First-principles data

hexagonal ZnO (P63mc) in which H substitutes for 1.39% of the O (dopant concentration 5.9×10²⁰ cm⁻³), neutral dopants in a periodic supercell, undoped r2SCAN lattice parameters, without SOC; TASK on r²SCAN geometries (remark: the same calculation in HSE06 missed its lab check); computed shift in band-gap energy when the undoped host is given as many electrons, balanced by a uniform positive background charge: -0.029 eV; absorption-edge blueshift for the pristine host with as many added electrons and a uniform compensating background: 0.857 eV; electron optical mass in the jellium-doped pure host at equal carrier density: 0.397 mₑ; bare plasma energy of the jellium-doped host at the same electron density: 1.43 eV
beta-Ga2O3 (C2/m), S on O's site, on the O site with 3 Ga neighbours at a mean 1.91 Å, net spin 1 μB at charge +1 and 0 μB at charge 0; HSE (remark: one charge is never the lowest (negative U); such energies were too low in their lab check); classical (Franck-Condon) emission energy for radiative electron capture at charge +1: 1.97 eV; vertical photoionization energy for electron emission from charge state 0: 4.04 eV
α-Al2O3 (R-3c), Mg on Al's site next to Mg on Al's site, charge -1, spin 1/2, about C1 symmetry, nucleus: O with 3 Al at 1.84 to 1.92 Å and 1 Mg at 2.13 Å, 2.55 Å from the atom with the most spin; r²SCAN on HSE06 geometries (remark: in a test radical the isotropic part was over 25% off the all-electron value); a_iso(¹⁷O): -9.77 MHz; electron–nuclear dipolar coupling constant T for ¹⁷O (A∥ = A_iso + 2T): -10.2 MHz
NH2NH on the (211) surface of iridium precovered with 1.8 CH2CHCH2 species per nm², periodic surface cell of 1.09 square nanometres; RPBE//rev-vdW-DF2 (remark: the same calculation in rev-vdW-DF2 missed its lab check on clean surfaces); formation energy relative to NH3(g) and H2(g): 1.31 eV; E_ads − E_ads(clean surface), positive if weaker: 0.27 eV
amorphous indium-gallium oxide (1:2 In:Ga), O atom (bonded to 2 In and 1 Ga; 2.99 Å from the defect) at an O vacancy with one H 4.3 Å away (charge +1; as H on metal; the missing O was bonded to 1 In and 2 Ga; the metals nearest to the vacant site are Ga at 1.9 Å, In at 2.0 Å, Ga at 2.3 Å, In at 2.9 Å and Ga at 3.5 Å); r²SCAN (remark: such values missed their lab check; a learned potential made the glass); NQCC C_Q for ¹⁷O: 5.10 MHz; asymmetry η_Q of the quadrupole coupling tensor: 0.74
Ni2Si (Pnma), vacancy-mediated Sn diffusion, substitutional on the Ni site, paired with a Ni vacancy, b < a < c setting; r²SCAN; Bader atomic charge of tin in the transition-state configuration: 0.43 e; m_Sn at the TS: 0 μ_B; relaxation volume ΔV_rel at the transition state: 13.3 Å3; d_min(Sn-Ni) at the TS: 2.52 Å; d_min(Sn-Si) at the TS: 2.58 Å
oxidation of the Si–Si bond in the silicon cluster model SiH2(SiH3)-SiH3 by HO2⁻ in aqueous solution, multi-step oxidation in 1 M etchant, no added explicit water molecules; ωB97M-V/SMD//B3LYP-D4 (remark: this method missed its lab check; with so few waters the barrier may be far off); gas-phase electronic energy term in the Gibbs free energy barrier ΔG‡ at 25 °C: 23.5 kJ mol⁻¹; continuum solvation contribution to ΔG‡ at 25 °C: 14.9 kJ mol⁻¹; ZPE correction to the activation free energy at 25 °C: -6.7 kJ mol⁻¹; thermal enthalpy contribution to the Gibbs free energy of activation at 25 °C: 0.7 kJ mol⁻¹; entropy term (-TΔS) of the free energy barrier at 25 °C: -1.9 kJ mol⁻¹
bare (110)-oriented RuAl surface, ordered monolayer of the carboxylic acid C12H22O2 (R-COOH → RCOO* + ½ H2, R = undec-10-enyl), packing density 3.19 molecules/nm², 2 per supercell; rev-vdW-DF2 (remark: r2SCAN+rVV10's magnetism here may be an artefact); number of gauche defects in the tails: 0 per cell; average number of bonds between adsorbate and surface, N_b: 2 per molecule; mean molecule–substrate oxygen–ruthenium bond distance: 2.11 Å
the reaction Ni(tmeda)Cl2* → Ni(tmeda)Cl* + Cl* on Al/Ni-terminated NiAl(110) precovered with 3.0 CH3CH(CH2)CH3 per nm², 1.64 nm² cell, tmeda: tetramethylethylenediamine; harmonic transition-state theory on rev-vdW-DF2 (remark: this method missed its lab check on clean surfaces' barriers; the barrier may be far too high, as the path may not begin at the reactant's lowest pose; any barrier to entering the layer is left out; may be too fast, as any rise to the separated fragments isn't counted); base-10 logarithm of the reaction probability per incident gas molecule at 300 °C, if not blocked by the layer: 0.0
organosilicate glass (SiCOH) with 25% of its bridges as Si-CH2-Si (Si32C16O48H32 model), reaction Si-O + CH3OH → Si-OCH3 + H-O of one molecule with one Si-O bond, mean from a sample of 3 typical bonds; r²SCAN on r²SCAN+rVV10 geometries (remark: the same calculation in r2SCAN+rVV10 missed its lab check on reaction energies; the glass is a bond-switching model); Δ_rE relative to the infinitely separated molecule and glass, negative if exoergic: 1.45 eV
CHNH2* → NH2* + CH* on Si-terminated Mo5Si3(110); rev-vdW-DF2 (remark: not checked against measurements); surface reaction energy ΔE, each adsorbate in its own cell: -1.07 eV
wurtzite AlN (P63mc), W on Al's site, net spin 3 μB at charge 0 and 4 μB at charge -1; r²SCAN + one-dimensional multiphonon theory with HSE06 coupling (remark: the spin is unsure; depends on where the coupling is taken; such values missed their lab check badly, and real capture can be far faster); electron capture cross section by direct multiphonon emission at 300 K for the defect in charge state 0: 1.8e-14 cm²
monocation [Au(C2H3O2)(OH)(H2O)2]⁺ in water solution, square planar, singlet, ligand bound by 1 carboxyl O; ligand, in any protonation state: acetate; B3LYP-D4/C-PCM with no outer waters; length of the bond between Au and the carboxyl O of the ligand: 1.988 Å; Au–O distance to the hydroxido ligand: 1.950 Å; shortest Au–O_w bond distance: 2.058 Å; greatest gold–oxygen bond length to an aqua ligand: 2.064 Å
bare θ-TaN(0001), ending in Ta, surface Ta atom (bonded to H and 3 N, and to S of the adsorbate; level with the adsorbate-free surface's top heavy atom) beside reacted EtSH (split into C2H5 (on Ta), S (on Ta) and H (on Ta)), surface concentration Γ = 1.12 nm⁻²; r²SCAN+rVV10 (remark: the surface is metastable, as it has a lower form; other products may be lower); bonded Ta–H distance: 2.05 Å; length of the shortest tantalum–nitrogen bond: 2.24 Å; distance from Ta to its farthest bonded N neighbor: 2.25 Å; d(Ta–S_ads): 2.42 Å
C vacancy near the SiO2/SiC (4H) interface on the polar faces, structure model 3, 0.7 Å into the 4H-SiC from interface 2, the C face, (000-1), of 4H-SiC against SiO2, at a site bonded to 4 Si, Fermi level at the VBM of 4H-SiC, against graphite; HSE (remark: one site in one model; the defect moves or rebonds away from this site; not converged with the cell's size; not checked against measurements); E^f (q = +2): -0.02 eV
stepped Pt(100) surface with a single Hf adatom at a close-packed step; GGA-PBEsol (remark: the same calculation in r2SCAN+rVV10 missed its lab check on barriers; the adatom is metastable, as it's lower once it enters or rearranges the surface); upper-terrace diffusion barrier (hopping): 1.588 eV; edge-diffusion activation barrier at the lower step edge (hop mechanism): 0.885 eV; step-descent barrier by hopping, from the upper step edge: 1.950 eV; excess energy of the hop-down transition state over the terrace-hop transition state: 0.664 eV; interlayer diffusion barrier by the exchange (push-out) mechanism, from the upper step edge: 0.574 eV; ES barrier for descent by exchange, E_saddle(step) − E_saddle(terrace): -0.712 eV
a-SiO2 (4.1 OH/nm²), band of the Si-C stretch of CH2 bonded to C and Si (mixed with the skeletal bend at Si bonded to C, two Cl and O; one mode per cell) at the reacting site before the step O-H* + O-Si(nPr)Cl2* → (O)2Si(nPr)Cl* + HCl (earlier: Si(nPr)Cl3 binds at O-H and loses Cl as HCl), slab model with a cell area of 1.5 nm²; r²SCAN+rVV10 (remark: one small patch, and a learned potential made the glass); ⟨d⟩ of the stretching bonds: 1.841 Å; Cartesian interatomic force constant along the bond: 15.6 eV/Å²; contribution of the assigned motion to the band: 50 %
tetragonal (P42/nmc) ZrO2 with Ho on 18.8% of the cation sites and compensating vacancies on 4.69% of the O sites, stress-free, one quasi-random Zr26Ho6O61 cell; GGA-PBEsol (remark: the same calculation in r2SCAN+rVV10 missed its lab check; the tetragonal cell is distorted, and is tetragonal only on average; nearer to cubic than to tetragonal); average clamped static dielectric constant: 35.3; smallest principal static relative permittivity, strain-clamped: 33.0; ε_2^S (static, ε_1^S ≤ ε_2^S ≤ ε_3^S, principal values): 35.4; largest eigenvalue of the static dielectric tensor at fixed strain: 37.4
amorphous SiOCN with 11% H (modelled as Si40O40N18C10H14), reaction Si-C + HCl → Si-Cl + H-C of one molecule with one Si-C bond, at one 1.98 Å bond picked for a low transition state, with the attacked Si bonded to 3 O and 1 C, and the leaving C to 2 H and 2 Si at angles of 101°, 102° and 140° to the bond; PBE0-D3(BJ) on r²SCAN+rVV10 geometries (remark: the glass is a bond-switching model; a higher saddle may lie on the way); computed Γ-point band gap of the cell at the transition state: 3.28 eV
zinc-blende SiGe (F-43m), substitutional Cr on the Si site, an ordered alloy, charge -1, spin 3/2, about C3v symmetry, nucleus: Ge with 3 Si at 2.36 to 2.37 Å and 1 Cr at 2.45 Å, 2.45 Å from the atom with the most spin; r²SCAN on HSE06 geometries (remark: may be spin-contaminated); site spin magnetisation (Voronoi-cell integration): 0.004 electrons
EtOH adsorbate on bare InAs(110), adsorbed as the whole molecule, 0.64 per square nanometre; HSE06-D3//r²SCAN+rVV10 (remark: the same calculation in r2SCAN+rVV10 missed its lab check); E_ads (negative for stable adsorption): -0.97 eV
CH3CH(CH3)OH* → CH3CH(CH2)OH* + H* on Ru(0001) precovered with 9.8 O/nm², periodic surface cell of 1.02 square nanometres; rev-vdW-DF2 (remark: this method missed its lab check on clean surfaces' barriers; the barrier may be too high, as the path starts above the reactants' lowest state; any barrier to entering the layer is left out); transition-state level on the energy profile, with the gas-phase reactant as zero: -0.24 eV
InP(110) at zero adsorbate coverage, etch step CF3I(g) → CF3 (on 1 In) + I (on 1 P) (CF3I breaking its C-I bond), in-plane supercell area: 1.47 nm2; ωB97M-V//r²SCAN+rVV10 (remark: not checked against measurements); E_ads before reaction (negative = bound): -0.59 eV; ΔE from the separated reactants to the product: -0.73 eV
Se vacancy–Cl complex near the amorphous HfO2/monolayer WSe2 interface, located in the single layer of WSe2, 1.6 Å off interface #1; HISS (remark: one site in one model; not checked against measurements); energy required to remove the Cl atom to a free neutral atom at fixed defect charge 0: 3.01 eV; E_b (>0 bound, free Cl atom reference) with E_F at the VBM of ML WSe2: 4.16 eV; energy to remove the bound Cl as a free atom, with E_F at mid-gap in monolayer WSe2: 3.25 eV